DFT results

Within PET-OMat-S (machine-learned potential), Bi substituting for In in zinc-blende InP in F-43m (1 in 16) is found to have a substitution energy of 1.56 eV.

Within PET-MAD-S 1.6 (machine-learned potential), As on the Si site in CaPdAlSi2 in I-4m2, No. 119 (1 in every 18 substituted) is found to have a substitution energy of -0.14 eV.

Within vdW-DF, Fe substituting for Si in Ta2Si in I4/mcm (1 in 8) (remark: doubtful: it includes the strain energy of another functional's geometry) is found to have a substitution energy of 0.21 eV.

Within r2SCAN meta-GGA, Se on the N site in ZnGaNO in Pca21, No. 29 (1 in every 8 substituted) (remark: doubtful) is found to have a substitution energy of 2.24 eV.

Within DFT-LDA, Rh substituting for Li in ferroelectric LiTaO3 in R3c (1 in 8) (remark: doubtful: it includes the strain energy of another functional's geometry) is found to have a substitution energy of 5.75 eV.

Zn on the Al site in Al2C in P63/mmc, No. 194 (1 in every 36 substituted) was studied in HSE06 hybrid DFT, where its substitution energy equals 1.55 eV.

Within HSE06 hybrid DFT, Al on the Ga site (site 2 of 7) in ordered In0.125Ga0.875N in Pm, No. 6 (1 in every 14 substituted) is found to have a substitution energy of -1.83 eV.

Within r2SCAN meta-GGA, C on the O site in Zn2SiO4-II (1 in every 16 substituted) is found to have a substitution energy of 7.63 eV.

Within MS1, Bi on the Sn site (site 2 of 2) in K3AuSn4 in Pmmn, No. 59 (1 in every 16 substituted) (remark: doubtful: it includes the strain energy of another functional's geometry) is found to have a substitution energy of 0.13 eV.

Within r2SCAN meta-GGA, Ga on the Si site in KLaSiSe4 in P21, No. 4 (1 in every 4 substituted) is found to have a substitution energy of 0.96 eV.

Mo on the Ru site in Ru2ZnO6 in P42/mnm, No. 136 (1 in every 8 substituted) was studied in PET-MAD-S 1.6 (machine-learned potential), where its substitution energy equals -3.95 eV.

Within GGA-PBEsol, Cd on the Sn site in Zr4NiSn in P4/mcc, No. 124 (1 in every 4 substituted) is found to have a substitution energy of 1.31 eV.